With PET-MAD-S 1.6 (machine-learned potential), we obtain for BGa2P3 in Imm2 a mean atomic volume of 17 A^3/atom.